First-principles data

According to r2SCAN meta-GGA, a H interstitial (H$_{\mathrm{i}}$) in zincblende SiGe (space group F-43m) (ordered alloy, total magnetic moment 1 μB for q = 0 and 0 μB for q = -1) (remark: one charge is never the lowest (negative U); depends on the cell's size; from an extrapolated curve; such values missed their lab check) has a reorganisation energy λ for q = 0, starting at the q = -1 equilibrium geometry of 0.04 eV and a S$_{HR}$ in charge state 0, from the geometry of charge state -1 of 2.3.
At the HISS level, Cr on Zr's site in monoclinic ZrO2 (space group P21/c) (net spin 2 μB at charge 0 and 3 μB at charge -1) (remark: such values missed their lab check) shows a reorganisation energy λ for q = 0, starting at the q = -1 equilibrium geometry of 1.18 eV, a S$_{HR}$ in charge state 0, from the geometry of charge state -1 of 22, an effective vibrational quantum ħΩ at charge 0 along the generalized coordinate Q between charge states 0 and -1 of 48 meV, a reorganisation energy λ for q = -1, starting at the q = 0 equilibrium geometry of 1.45 eV, a S$_{HR}$ in charge state -1, from the geometry of charge state 0 of 30 and an effective vibrational quantum ħΩ at charge -1 along the generalized coordinate Q between charge states 0 and -1 of 44 meV.
At the DD-r²SCAN level, an O self-interstitial (O$_{\mathrm{i}}$) in monoclinic hafnium oxide (space group P2$_{1}$/c) (overall spin moment 0 μB when the defect charge is 0, 1 μB when it is -1) (remark: a lower electronic state was found; one charge is never the lowest (negative U); such values missed their lab check) shows a reorganisation energy λ for q = 0, starting at the q = -1 equilibrium geometry of 3.04 eV.
At the HSE06 hybrid DFT level, Nb at a substitutional site (NbSi) in silicon (overall spin moment 1 μB when the defect charge is 0, 2 μB when it is -1) (remark: such values missed their lab check) shows a reorganisation energy λ for q = 0, starting at the q = -1 equilibrium geometry of 0.03 eV, a S$_{HR}$ in charge state 0, from the geometry of charge state -1 of 1.3, an effective vibrational quantum ħΩ at charge 0 along the generalized coordinate Q between charge states 0 and -1 of 26 meV, a reorganisation energy λ for q = -1, starting at the q = 0 equilibrium geometry of 0.03 eV, a S$_{HR}$ in charge state -1, from the geometry of charge state 0 of 1.3 and an effective vibrational quantum ħΩ at charge -1 along the generalized coordinate Q between charge states 0 and -1 of 26 meV.
At the r2SCAN meta-GGA level, Ni at a substitutional site (NiC) in diamond (carbon) (overall spin moment 3 μB when the defect charge is -1, 2 μB when it is -2) (remark: such values missed their lab check) shows a reorganisation energy λ for q = -1, starting at the q = -2 equilibrium geometry of 0.20 eV, a S$_{HR}$ in charge state -1, from the geometry of charge state -2 of 4.6, an effective vibrational quantum ħΩ at charge -1 along the generalized coordinate Q between charge states -1 and -2 of 44 meV, a reorganisation energy λ for q = -2, starting at the q = -1 equilibrium geometry of 0.17 eV, a S$_{HR}$ in charge state -2, from the geometry of charge state -1 of 4.0 and an effective vibrational quantum ħΩ at charge -2 along the generalized coordinate Q between charge states -1 and -2 of 42 meV.
At the HISS level, an O–vacancy defect pair (OC–VSi) in 4H-silicon carbide (space group P6$_{3}$mc) (on a hexagonal C lattice site and a quasi-cubic Si lattice site, total spin moment 2 μB in the 0 charge state and 1 μB in the -1 charge state) (remark: such values missed their lab check) shows a reorganisation energy λ for q = 0, starting at the q = -1 equilibrium geometry of 0.40 eV, a S$_{HR}$ in charge state 0, from the geometry of charge state -1 of 5.4, an effective vibrational quantum ħΩ at charge 0 along the generalized coordinate Q between charge states 0 and -1 of 67 meV, a reorganisation energy λ for q = -1, starting at the q = 0 equilibrium geometry of 0.42 eV, a S$_{HR}$ in charge state -1, from the geometry of charge state 0 of 5.5 and an effective vibrational quantum ħΩ at charge -1 along the generalized coordinate Q between charge states 0 and -1 of 70 meV.
According to r2SCAN meta-GGA, a Pb substitutional on Si (PbSi) in β-silicon nitride (overall spin moment 1 μB when the defect charge is -1, 0 μB when it is -2) (remark: one charge is never the lowest (negative U); it has rearranged away from the named sites; such values missed their lab check) has a reorganisation energy λ for q = -1, starting at the q = -2 equilibrium geometry of 0.67 eV and a reorganisation energy λ for q = -2, starting at the q = -1 equilibrium geometry of 2.89 eV.
At the r2SCAN meta-GGA level, a C interstitial (C$_{\mathrm{i}}$) in germanium (overall spin moment 0 μB when the defect charge is 0, 1 μB when it is -1) (remark: the spin is unsure; such values missed their lab check) shows a reorganisation energy λ for q = -1, starting at the q = 0 equilibrium geometry of 0.20 eV.
At the HSE06 hybrid DFT level, a Sb substitutional on Si (SbSi) in quartz (silica) (space group P3$_{2}$21) (overall spin moment 0 μB when the defect charge is +1, 1 μB when it is 0) (remark: such values missed their lab check) shows a reorganisation energy λ for q = +1, starting at the q = 0 equilibrium geometry of 2.04 eV and a reorganisation energy λ for q = 0, starting at the q = +1 equilibrium geometry of 1.70 eV.
According to DD-r²SCAN, a Ti substitutional on Ge (TiGe) in rutile germanium dioxide (space group P4$_{2}$/mnm) (overall spin moment 0 μB when the defect charge is 0, 1 μB when it is -1) (remark: such values missed their lab check) has a reorganisation energy λ for q = 0, starting at the q = -1 equilibrium geometry of 0.91 eV, a S$_{HR}$ in charge state 0, from the geometry of charge state -1 of 12, an effective vibrational quantum ħΩ at charge 0 along the generalized coordinate Q between charge states 0 and -1 of 72 meV, a reorganisation energy λ for q = -1, starting at the q = 0 equilibrium geometry of 0.90 eV, a S$_{HR}$ in charge state -1, from the geometry of charge state 0 of 12 and an effective vibrational quantum ħΩ at charge -1 along the generalized coordinate Q between charge states 0 and -1 of 71 meV.
According to HSE06 hybrid DFT, a P substitutional on N (PN) in gallium nitride (overall spin moment 1 μB when the defect charge is +1, 0 μB when it is 0) (remark: from an extrapolated curve; such values missed their lab check) has a reorganisation energy λ for q = +1, starting at the q = 0 equilibrium geometry of 0.32 eV and a S$_{HR}$ in charge state +1, from the geometry of charge state 0 of 7.0.
According to DD-r²SCAN, Ru on Al's site in α-Al2O3 (space group R-3c) (net spin 2 μB at charge -3 and 1 μB at charge -4, in a metastable form at charge -3) (remark: one charge is never the lowest (negative U); an unsure charge correction; such values missed their lab check) has a reorganisation energy λ for q = -3, starting at the q = -4 equilibrium geometry of 3.29 eV.
According to r2SCAN meta-GGA, a P substitutional on O (PO) in IGZO (space group P2/m) (ordered cation arrangement, at the O site with 2 Ga and 2 Zn nearest neighbours, mean distance 2.03 Å, net magnetization 0 μB in charge state +1 and 1 μB in charge state 0, metastable structure in charge state +1) (remark: one charge is never the lowest (negative U); from an extrapolated curve; such values missed their lab check) has a reorganisation energy λ for q = 0, starting at the q = +1 equilibrium geometry of 2.30 eV.
At the HSE06 hybrid DFT level, a Cr interstitial (Cr$_{\mathrm{i}}$) in Ge$_{4}$Se$_{3}$S (space group P-1) (ordered alloy) (remark: a lower state may be missing; unreliable, as a larger cell changes the relaxation energy greatly; this method missed its lab check on levels) shows a d$_{FC}$ (electron capture, initial charge state +2) of 0.19 eV.
According to HSE06 hybrid DFT, a vacancy of Si in Si2N2O (space group Cmc21) (net spin 1 μB at charge -1 and 0 μB at charge -2, in a metastable form at charge -2) (remark: one charge is never the lowest (negative U); such values missed their lab check) has a reorganisation energy λ for q = -1, starting at the q = -2 equilibrium geometry of 1.02 eV, a S$_{HR}$ in charge state -1, from the geometry of charge state -2 of 14, an effective vibrational quantum ħΩ at charge -1 along the generalized coordinate Q between charge states -1 and -2 of 64 meV, a reorganisation energy λ for q = -2, starting at the q = -1 equilibrium geometry of 1.17 eV, a S$_{HR}$ in charge state -2, from the geometry of charge state -1 of 15 and an effective vibrational quantum ħΩ at charge -2 along the generalized coordinate Q between charge states -1 and -2 of 69 meV.
According to DD-r²SCAN, a Re substitutional on Ga (ReGa) in gallium arsenide (overall spin moment 1 μB when the defect charge is +1, 0 μB when it is 0) (remark: such values missed their lab check) has a reorganisation energy λ for q = +1, starting at the q = 0 equilibrium geometry of 0.07 eV, a S$_{HR}$ in charge state +1, from the geometry of charge state 0 of 3.0, an effective vibrational quantum ħΩ at charge +1 along the generalized coordinate Q between charge states +1 and 0 of 21 meV, a reorganisation energy λ for q = 0, starting at the q = +1 equilibrium geometry of 0.07 eV, a S$_{HR}$ in charge state 0, from the geometry of charge state +1 of 3.0 and an effective vibrational quantum ħΩ at charge 0 along the generalized coordinate Q between charge states +1 and 0 of 21 meV.